Calculated properties

compound, case, method, electron work function [eV]
eta carbide (Fe2C), "(001)-oriented surface, film 5.6 angstroms in thickness", PBEsol, 4.6